DFT results

r²SCAN predicts that the Mössbauer hyperfine parameters of 155Gd in Gd1 Ni1 O3 Rb1 (Cmcm, orthorhombic) has a Gd isomer shift relative to the SmPd₃ source of 0.49 mm/s, a Gd quadrupole coupling constant of 9.22 mm/s, an electric field gradient Vzz at Gd of 20.9 ×10²¹ V/m² and a ηQ(Gd) of 0.53.

r2SCAN+rVV10 gives Ge3 La6 S2 Te1 (C2/m, monoclinic) a ρλ along the worst axis of 174 ×10⁻¹⁶ Ω m².